Simulation summary

Task: estimate the r2SCAN result for LaYPdAg (F-43m).
Answer: volume 24.5 Å³ per atom

Q: What does r2SCAN give for Sc2Ag8Zn (C2/m)?
A: The volume is 17.8 Å³ per atom.